GGA-PBEsol gives tetragonal NbCo2Pt (P4/mmm) (lattice parameters set to VCo2Pt values) a DOS near EF (about ±0.2 eV) of 0.608 states/eV per atom, a mean Fermi velocity ⟨vF⟩ of 3.025 10⁵ m/s, a spin polarization around the Fermi energy of -11.06 %, a polycrystalline shear modulus in the Voigt-Reuss-Hill approximation of 191.4 GPa, a Hill-averaged Young's modulus of 492.7 GPa and a C11 of 594.2 GPa.
r²SCAN predicts that tetragonal U2NBiS2 (P-4m2) has a DOS near EF (about ±0.2 eV) of 0.635 states/eV per atom, a spin polarization around the Fermi energy of 73.53 % and a largest local magnetic moment (spin contribution) of 2.639 μ_B.
r²SCAN gives rock-salt LuBi (Fm-3m) a DOS near EF (about ±0.2 eV) of 0.113 states/eV per atom.
HSE predicts that orthorhombic SnS (Amm2) has a DOS near EF (about ±0.2 eV) of 0.028 states/eV per atom.